* ZrTaC₂ [P4mm]: DFT-r2SCAN bulk resistivity at room temperature 28.9 micro-ohm cm